Formula	Symmetry	Theory	Remark	Result
MgCdSi2P4	I-4	r²SCAN + SOC	-	intrinsic Seebeck coefficient along the a axis at 900 K -491 uV/K; Seebeck coefficient along c at zero doping and T = 900 K -439 uV/K
Ba3MgGe2	Ibam	r²SCAN + SOC	The undoped crystal's own electrons and holes change the coefficient by 10 μV/K or more up to 10¹⁹ per cm³ at 600 K and up to 10²⁰ at 900 K, and the second set's often at heavier doping and lower temperature too. Those values, of which some even have their sign reversed, hang on the gap, and on giving electrons and holes the same relaxation time. r2SCAN usually makes a gap too narrow. HSE06 gives these bands a gap of 0.46 eV	intrinsic Seebeck coefficient along the a axis at 300 K -220 uV/K; intrinsic Seebeck coefficient along the a axis at 600 K -161 uV/K; intrinsic Seebeck coefficient along the a axis at 900 K -139 uV/K; S_b (undoped, 300 K) -53 uV/K; S_b (undoped, 600 K) -52 uV/K; S_b (undoped, 900 K) -91 uV/K
ordered Mg0.2Cd0.8Se	No. 160	r²SCAN + SOC	-	900 K thermoelectric power (TEP) without doping -561 uV/K
CsYbBr3	Pm-3m	r²SCAN + SOC	The undoped crystal's own electrons and holes change the coefficient by 10 μV/K or more up to 10¹⁸ per cm³ at 300 K, up to 10²⁰ at 600 K and up to 10²¹ at 900 K, and the second set's often at heavier doping and lower temperature too. Those values, of which some even have their sign reversed, hang on the gap, and on giving electrons and holes the same relaxation time. r2SCAN usually makes a gap too narrow. HSE06 gives these bands a gap of 2.36 eV; The holes are so heavy that they may hop rather than move in bands, which the calculation assumes	300 K thermoelectric power (TEP) without doping -648 uV/K; 600 K thermoelectric power (TEP) without doping -308 uV/K; 900 K thermoelectric power (TEP) without doping -254 uV/K